Calculated properties

* amorphous SiOCN with 11% H (modelled as Si40O40N18C10H14), reaction Si-N + H2S → Si-SH + H-N of one molecule with one Si-N bond, at one 1.74 Å bond picked for a low transition state, with the attacked Si bonded to 1 O, 1 N and 2 C, and the leaving N to 1 H and 2 Si at angles of 113° and 121° to the bond, before the molecule comes: r²SCAN+rVV10 (remark: the glass is a bond-switching model) Bader charge of the attacked Si 2.99 e, Bader charge of the leaving N -1.98 e
* amorphous hydrogenated silicon with 10 at.% hydrogen content (simulated as H₁₂Si₁₀₈), reaction Si-H + NH3 → Si-NH2 + H2 of one molecule with one Si-H bond, at one 1.5 Å bond picked as typical, with the attacked Si bonded to H at 1.50, Si at 2.33, Si at 2.35 and Si at 2.48 Å, and the leaving H to 1 Si, with the molecule beside it, before it reacts: r²SCAN+rVV10 (remark: a learned potential made the glass; other bonds change too; the molecule is no longer intact at the start) Bader charge of the attacked Si 0.28 e, Bader charge of the leaving H -0.64 e, Bader charge of the molecule's N -1.44 e, Bader charge of the transferred H 0.48 e